According to DFT (r2SCAN), the Pb<sub>Au</sub> defect in orthorhombic ScAuSnS<sub>2</sub>Se in Cmcm, #63 (1 in 6) (remark: doubtful) has a substitutional energy of 0.52 eV.

According to DFT (r2SCAN), Ni substituting for Ti in TiAl2 in I41/amd (1 in 8) has a substitutional energy of 1.04 eV.

At the DFT (r2SCAN) level, the Al<sub>Si</sub> defect in trigonal Ge<sub>5</sub>Si in P31m, #157 (1 in 6) (remark: doubtful) shows a substitutional energy of 0.06 eV.

At the HSE06+D3(BJ) level, the Sb<sub>Sn</sub> defect (site 1 of 2) in trigonal ZrSnS<sub>3</sub>Se in P3m1, #156 (1 in 6) (remark: doubtful: it includes the strain energy of another functional's geometry) shows a substitutional energy of 1.34 eV.

At the MACE-MPA-0 (machine-learned potential) level, the Ga<sub>Hf</sub> defect (4-fold site) in tetragonal Hf<sub>3</sub>Si<sub>2</sub> in P4/mbm, #127 (1 in 18) shows a substitutional energy of 1.31 eV.

According to DFT (r2SCAN), the Si<sub>As</sub> defect (5-fold site) in orthorhombic La<sub>2</sub>Pd<sub>4</sub>GeAs<sub>3</sub> in C222, #21 (1 in 9) has a substitutional energy of 0.13 eV.

According to DFT (PBEsol), the Ag<sub>Mg</sub> defect in tetragonal Ca<sub>2</sub>MgPt<sub>4</sub>Al<sub>3</sub> in P-4m2, #115 (1 in 4) has a substitutional energy of 0.90 eV.

According to SevenNet-l3i5 (machine-learned potential), a Bi dopant on a Te site in tetragonal RbK2TeH in P4/mmm (1 in 8) has a substitutional energy of 2.05 eV.

According to DFT (PBEsol), the Te<sub>N</sub> defect in rhombohedral Al<sub>6</sub>C<sub>3</sub>N<sub>2</sub> in R-3m, #166 (1 in 8) has a substitutional energy of 5.76 eV.

At the MS-PBEl level, the I<sub>Se</sub> defect (site 1 of 3) in trigonal Cd<sub>5</sub>HgSe<sub>3</sub>Te<sub>3</sub> in P3m1, #156 (1 in 9) (remark: doubtful: it includes the strain energy of another functional's geometry) shows a substitutional energy of 0.87 eV.

According to DFT (PBEsol), the Se<sub>O</sub> defect (5-fold site) in orthorhombic YVO<sub>3</sub> in Pnma, #62 (1 in 24) has a substitutional energy of 5.71 eV.

According to hybrid DFT (HSE06), the Cd<sub>Zn</sub> defect in tetragonal ordered Zn<sub>2</sub>Sn<sub>0.5</sub>Ge<sub>0.5</sub>O<sub>4</sub> in I-4m2, #119 (1 in 8) (remark: doubtful: it includes the strain energy of another functional's geometry) has a substitutional energy of 1.21 eV.